Task: estimate the PET-MAD-S 1.6 (machine-learned potential) result for BaCu2PAs in I4mm.
Answer: wavenumber of the lowest-lying optical phonon at the Brillouin zone centre (negative if imaginary) 51.73 cm^-1

Task: estimate the PBEsol result for the neutral point defect Ta(Nb) in ordered Ta₀.₅Nb₀.₅N in P-6m2 (36-atom host supercell).
Answer: mean outward NN displacement Δr around the defect -0.010 angstrom and greatest distance moved by any host atom 0.011 angstrom

Q: What does r2SCAN give for GaInPAs in R3m?
A: The computed widest gap in the density of states around E_F is 0.746 eV and the computed electronic gap between occupied and empty levels is 0.746 eV.

Q: What does HSE06@PBE give for the (110) surface of θ-Al2O3 in C2/m (8.6 Å film)?
A: The ionization potential is 7.82 eV.

Q: What does PBE give for a (101)-oriented surface of β-HgCu₂I₄ (11.1-Å-thick slab)?
A: The ionization potential is 5.28 eV.

Q: What does HSE06@PBE give for a (11-20)-oriented surface of ordered MgS₀.₅Se₀.₅ in P3m1 (8.3-Å-thick slab)?
A: The computed bandgap is 4.00 eV.

Q: What does MACE-MPA-0 (machine-learned potential) give for a two-dimensional (2D) nanosheet of GeBi₂Te₄ in R-3m (1 ML) (remark: doubtful: it includes the strain energy of another functional's geometry)?
A: The ΔH_f is -0.21 eV per atom.

Task: estimate the WC result for a (010)-oriented surface of InSb in Pmmn (9.1-Å-thick slab) (remark: doubtful: it includes the strain energy of another functional's geometry).
Answer: specific surface energy 0.44 J m⁻²